Calculated properties

| Crystal | Symmetry | System | Functional | Remark | Result |
|---|---|---|---|---|---|
| TiCoAs2O6 | C2/c, no. 15 | - | r2SCAN+U | - | max. atomic moment 2.56 Bohr magnetons; volume magnetization μ0M 0.00 T; energy advantage of parallel spin alignment over the best alternative arrangement -3 meV per magnetic atom |
| TiFe2O5 | C2/c, no. 15 | - | r2SCAN meta-GGA | - | incompressibility 203 GPa |
| low-temperature orthorhombic NiLa2O4 | - | Cu interstitial | r2SCAN+U | with the framework broken | binding energy of a single interstitial Cu atom -3.70 eV |
| Ti5HfN5 | C2/m, no. 12 | - | r2SCAN meta-GGA | - | total magnetic moment per atom 0.00 μ_B/atom |